When Pb$_{3}$S$_{2}$Se (P-3m1) is calculated with optB88-vdW, the ΔH$_{f}$ is -0.69 eV per atom. We ran rev-vdW-DF2 on PbSnSbF (Amm2) and found that its ΔH$_{f}$ is -0.64 eV per atom. We ran optB88-vdW on YNi$_{4}$B (P6/mmm) (remark: doubtful: it includes the strain energy of another functional's geometry) and found that its ΔH$_{f}$ is -0.50 eV per atom. When NbSi$_{2}$C$_{3}$ (I-4m2) is calculated with PBEsol, the ΔH$_{f}$ is 0.09 eV per atom. When Ta$_{3}$NbTi$_{2}$C$_{6}$ (C2) is calculated with PBE, the ΔH$_{f}$ is -0.78 eV per atom. When VTaNb2N4 (P3m1) (P3m1 order with 14% unlike pairs) is calculated with r2SCAN, the ΔH$_{f}$ is -1.33 eV per atom. When ZrTiWC (P-6m2) is calculated with PBEsol, the ΔH$_{f}$ is -0.22 eV per atom. We ran PBE on Ag$_{2}$LiScCl$_{6}$ (Fm-3m) and found that its ΔH$_{f}$ is -1.21 eV per atom. We ran PBEsol on La$_{2}$BiAlO$_{6}$ (P4/mmm) and found that its ΔH$_{f}$ is -2.38 eV per atom. When In3AlAs3Bi (Amm2) is calculated with PBEsol, the ΔH$_{f}$ is -0.11 eV per atom. When HfTiGe$_{2}$Si$_{2}$ (F222) is calculated with PW91 (remark: doubtful: it includes the strain energy of another functional's geometry), the ΔH$_{f}$ is -0.42 eV per atom. We ran r²SCAN+rVV10 on Tl4AgInH8 (Cmmm) (remark: doubtful: it includes the strain energy of another functional's geometry) and found that its ΔH$_{f}$ is 0.44 eV per atom. When Ge$_{2}$SbAlSe$_{5}$ (P3m1) is calculated with PET-OMat-S (machine-learned potential) (remark: doubtful: it includes the strain energy of another functional's geometry), the ΔH$_{f}$ is -0.36 eV per atom. When Au$_{5}$Sn (R32) is calculated with LDA (remark: doubtful: it includes the strain energy of another functional's geometry), the ΔH$_{f}$ is -0.07 eV per atom. Measurements on it find a formation enthalpy of -34.8 kJ/mol (ζ′, hcp). When AuCoSe2 (R3m) is calculated with MACE-MPA-0 (machine-learned potential), the ΔH$_{f}$ is -0.01 eV per atom. We ran rev-vdW-DF2 on Si$_{2}$CSn (R3m) and found that its ΔH$_{f}$ is 0.24 eV per atom. We ran PBEsol on SnHfSi2O8 (Cm) and found that its ΔH$_{f}$ is -2.62 eV per atom. We ran PBE on MnNi$_{6}$Al (P4/mmm) and found that its ΔH$_{f}$ is -0.28 eV per atom. We ran PBE on CaHfTa2O8 (P2) and found that its ΔH$_{f}$ is -3.14 eV per atom. When NaGe$_{3}$ (Pm-3m) is calculated with PBEsol, the ΔH$_{f}$ is 0.10 eV per atom. When HfZr$_{5}$N$_{6}$ (P-6m2) is calculated with PW91 (remark: doubtful: it includes the strain energy of another functional's geometry), the ΔH$_{f}$ is -1.76 eV per atom. When Li$_{5}$MnO$_{4}$ (Aea2) is calculated with PBE+U, the ΔH$_{f}$ is -2.09 eV per atom. We ran PBEsol on HfTaVSi$_{6}$ (P2) and found that its ΔH$_{f}$ is -0.56 eV per atom. We ran PBE+D3(BJ) on VPtSe4 (P2/m, monoclinic) and found that its ΔH$_{f}$ is -0.43 eV per atom.